Simulation summary

La5Ni2PtGa2Si3BrF (P3m1)
functional: r²SCAN+rVV10
volume per atom: 22 Å³/atom